Calculated properties

According to HSE06 hybrid DFT, RuPt<sub>14</sub>Pd in P4/mmm has a density of states within about 0.4 eV of the Fermi level of 1.106 states/eV per atom.